{"formula": "F segregated at the Σ5 (310)[001] symmetric tilt grain boundary in fcc Al", "case": "solute concentration at the boundary of 1 atom/1.01 nm²", "xc": "DFT (r2SCAN)", "remark": "this method missed its lab check", "segregation energy from its most stable form, off the lattice sites beside an empty Al site, in bulk Al (negative if bound) (most stable site) [eV]": -0.71}